| crystal | space group | system | method | remark | result |
|---|---|---|---|---|---|
| isolated Pd atom on a suspended pristine 1T-ZrS2 monolayer | - | - | RPBE on r2SCAN+rVV10 geometries | not checked against measurements; may not be converged | activation energy for penetration of the sheet from the site where it lands 2.54 eV |
| diamond cubic Si | Fd-3m | vacancy–Zn defect pair (v_Si–Zn_Si), charge -2, spin 1, about C3v symmetry, nucleus: Si with 4 Si at 2.36 to 2.37 Å, 3.99 Å from the atom with the most spin, mean of 3 alike | HSE | the isotropic part lacks core polarization | ²⁹Si principal hyperfine coupling constant (smallest in magnitude) -8.87 MHz; ²⁹Si principal hyperfine coupling constant (intermediate in magnitude) -9.15 MHz; ²⁹Si A-tensor eigenvalue of greatest magnitude -13.6 MHz |
| (Ca, Si)-codoped w-Al0.75Sc0.25N with Ca on 2.08% and Si on 2.08% of cation sites | - | σ = 0, single SQS configuration, Al34Sc12SiCaN48 | HSE | not checked against measurements | a lattice parameter 3.228 Å; c-axis lattice parameter 5.018 Å |
| β-Si3N4(0001) with 6.0 NH2 and 6.0 NH per nm² | - | reaction N-H* + SiH3(NMe2) → N-SiH3* + HNMe2 (first ligand exchange), 1.50 nm² cell | rev-vdW-DF2//r2SCAN+rVV10 | r2SCAN+rVV10 missed its lab check on barriers | activation energy from the adsorbed state 1.08 eV; transition-state energy relative to the separated reactants 0.73 eV; backward activation energy from the adsorbed product complex 1.25 eV; overall energy barrier including desorption (largest rise from any state to a subsequent one) 1.08 eV |